{"compound": "InGaZnO4 in a low-density amorphous state at 5.53 g/cm³", "system": "O atom (bonded to 1 Ga and 2 Zn; 3.81 Å from the defect) at an O vacancy (charge +2; the missing O was bonded to 1 In, 2 Ga and 1 Zn; nearest metals Ga at 2.1 Å, Ga at 2.2 Å, In at 2.5 Å, Zn at 2.8 Å and Ga at 3.7 Å)", "method": "HSE06 on r2SCAN geometries", "remark": "such values missed their lab check; a learned potential made the glass; the sign means little, as η is near 1", "quadrupole coupling C_Q of ¹⁷O [MHz]": 4.32}